First-principles data

| Compound | Symmetry | Case | Theory | Result |
|---|---|---|---|---|
| C₁₀H₆Br₂AgI₄N₂ | P1̄ | P = 1 GPa | r²SCAN+D3(BJ) | longest Br–X distance (X = first-shell neighbor) 2.622 Å; ΔV/V_0 -6.911 % |
| GaSeBr₇ | Pc | -1% strain applied along the [100] axis | r²SCAN+D3(BJ) | longest Br–X distance (X = first-shell neighbor) 2.354 Å |
| Tl₂PbBr₄ | C2/m | -1.2% strain applied along the [100] axis | HSE06 | longest Br–X distance (X = first-shell neighbor) 3.705 Å; avg. transverse strain ε_T 0.385 % |
| C₁₀H₄Br₄N₂ | Cc | P = 6 GPa | r²SCAN+D3(BJ) | longest Br–X distance (X = first-shell neighbor) 1.892 Å; ΔV/V_0 -21.03 % |
| Br | Cmce | - | HSE06+D3 | longest Br–X distance (X = first-shell neighbor) 2.303 Å |
| Na₂ZnBr₄ | Cmmm | +1% (001) biaxial strain | HSE06 | longest Br–X distance (X = first-shell neighbor) 2.982 Å; strain along the (001) plane normal -0.508 % |
| C₄H₅BrClN₃ | P1̄ | +1.5% (001) biaxial strain | HSE06+D3 | longest Br–X distance (X = first-shell neighbor) 1.869 Å; strain along the (001) plane normal -1.117 % |